harmonic transition-state theory on RPBE//rev-vdW-DF2 predicts that WF5* → WF4* + F* on the Si-terminated tetragonal WSi2(112) surface (remark: further bonds break past the saddle) has a base-10 logarithm of the forward reaction rate constant in s⁻¹ at 200 °C of 11.7, a base-10 logarithm of the forward reaction rate constant in s⁻¹ at 300 °C of 11.9, a base-10 logarithm of the forward reaction rate constant in s⁻¹ at 400 °C of 12.0 and a common logarithm of the rate constant of the back reaction in s⁻¹ per site, at 300 °C and unit coverages of 3.7. DD-r2SCAN predicts that interstitial C in β-Si3N4 (space group P63/m) (net spin 1 μB at charge -1 and 0 μB at charge -2, in a metastable form at charge -1) (remark: such values missed their lab check) has a structural relaxation energy of the q = -1 state from the atomic positions of the q = -2 state of 1.52 eV, a Huang-Rhys parameter for charge state -1, from the relaxed geometry of charge state -2 of 39, an effective phonon energy ħΩ in charge state -1, along the -1/-2 configuration coordinate of 35 meV, a structural relaxation energy of the q = -2 state from the atomic positions of the q = -1 state of 1.38 eV, a Huang-Rhys parameter for charge state -2, from the relaxed geometry of charge state -1 of 25 and an effective phonon energy ħΩ in charge state -2, along the -1/-2 configuration coordinate of 50 meV. harmonic transition-state theory on RPBE//rev-vdW-DF2 predicts that the reaction Rh(EtCp)(cod)* + H* → Rh(cod)* + EtCpH* on Rh(211) (EtCpH: 1-ethylcyclopentadiene, cod: 1,5-cyclooctadiene) (remark: the barrier may be far too high, as the path may not begin at the reactant's lowest pose; only an estimate, as no saddle converged) has a lg(k_f/s⁻¹) at 200 °C, site-normalised, unit coverages of 2.5, a lg(k_f/s⁻¹) at 300 °C, site-normalised, unit coverages of 4.6, a lg(k_f/s⁻¹) at 400 °C, site-normalised, unit coverages of 6.2 and a common logarithm of the rate constant of the back reaction in s⁻¹ per site, at 300 °C and unit coverages of -13.6. HSE06 ΔSCF on r2SCAN+rVV10 geometries gives a C atom (in C5H9O2; bonded to H and 2 C) of reacted acetylacetone (enol) (turned into C5H9O2 (with H from the slab, on Si)) on fully H-covered Si(110) (one terminal H per top Si) (coverage 0.80 per nm²) (remark: not checked against measurements; other products may be lower) a C 1s BE shift (ref. C bound to H and 2 C in Hacac vapor) of -1.43 eV. HSE06 on r2SCAN geometries gives a Ga atom (neighbours O at 1.89, 1.96, 1.98 and 2.08 Å; H at 1.63 Å; nearest metal Ga at 2.96 Å; 1.63 Å from the defect) at an O vacancy holding one H (charge -1; as H on metal; the missing O was bonded to 1 Ga and 3 Zn; nearest metals Zn at 1.5 Å, Zn at 1.6 Å, Zn at 1.8 Å, Zn at 2.0 Å and Zn at 3.3 Å) in amorphous GaZnO_x (Ga/Zn = 1/2) (remark: such values missed their lab check; a learned potential made the glass; metals trap two of the electrons, and in HSE06 such forms are almost never as stable as charge +1) a C_Q(⁷¹Ga) of -26.1 MHz and an EFG asymmetry parameter η of 0.62. rev-vdW-DF2 predicts that cubic tricobalt tetroxide (remark: open d shells are described poorly without a U) has a highest phonon wavenumber, LO-TO splitting not included of 632 cm⁻¹, a zero-point energy of 0.076 eV atom⁻¹ and a phonon entropy at 298 K per mole of formula units of 103.3 J/(mol K). r2SCAN predicts that nitrogen incorporated in place of oxygen in an amorphous oxide of In, Ga and Zn in the atomic ratio 2:3:1 (at an O site originally bonded to Ga at 1.94 Å, Ga at 2.06 Å, In at 2.23 Å, In at 2.37 Å) (remark: a learned potential made the glass; not checked against measurements, and a related check on crystals missed; one site in one model) has a reaction energy ΔE for V_O (charge 0) + ½N2 → filled site (charge -1) with E_F at the conduction band minimum (negative if favourable) of -0.47 eV and a reaction energy ΔE for V_O (charge +2) + ½N2 → filled site (charge -1) with E_F at the conduction band minimum (negative if favourable) of -0.02 eV. ωB97X-D3(BJ) predicts that the reactant complex of the gas-phase protolysis Ir(EtCp)(chd) + HCOOH → Ir(HCOO)(chd) + EtCpH (singlet; EtCpH: 1-ethylcyclopentadiene, chd: 1,3-cyclohexadiene) has a S − S(separated reactants) at 298 K and 1 bar of -154.9 J/(mol K) and a q_Hirshfeld (first reactant fragment) of 0.06 e. PBE0-D3(BJ) gives the gas-phase reaction cyclo[C(CH2CH3)(SiH3)CHCHCHCH] → EtCp + SiH3 (remark: not checked against measurements) a reaction enthalpy Δ_rH at T = 298 K of 265.2 kJ mol⁻¹ and a ΔS_reaction (T = 298 K, P = 1 bar) of 178 J/(mol K). PBE0-D3(BJ) gives the gas-phase reaction Ni(CO)3(NMe3) → Ni(CO)3 + NMe3 (remark: this method missed its lab check) a bond dissociation energy at 298 K (as an enthalpy) of 68.7 kJ mol⁻¹ and an entropy of reaction, ΔS_rxn (T = 298 K, P = 1 bar) of 169 J/(mol K). HSE06 ΔSCF on r2SCAN geometries gives a phosphorus substitutional complexed with a carbon substitutional in alpha-germanium (at the measured lattice, charge -1, atom: C with 3 Ge at 1.94 to 1.95 Å, part of the defect) (remark: such values missed their lab check; one k-point can split like atoms by about 0.3 eV) a C 1s core-level binding energy shift relative to substitutional C on the Ge site in charge state 0 of -2.03 eV. r2SCAN gives an O atom (bonded to 3 Ga; 3.69 Å from the defect) at interstitial H (charge +1; as a hydroxyl; nearest metals Ga at 2.4 Å, Ga at 2.4 Å, Ga at 2.7 Å, Ga at 2.7 Å and Ga at 2.7 Å) in amorphous Ga2O3 (remark: not checked against measurements; a learned potential made the glass; without the cell's charged background, about 0.2 eV higher per unit of positive charge; with the core hole its sign may differ) an initial-state O 1s core-level binding energy shift relative to the O average in the defect-free film of 0.36 eV and an initial-state ΔBE(O 1s) vs. the same atom without the defect of 0.24 eV.